Computed values

## monoclinic ordered Al₀.₂₅Ga₀.₇₅As₀.₅Sb₀.₅ (space group C2)
DFT (PBEsol) results
computed energy band gap: 0.48 eV

## TaNi2 (space group Cmmm), on the lattice of TaRh2
AM05 results
D(E) averaged from about 0.2 eV below to about 0.2 eV above EF: 1.398 states/eV per atom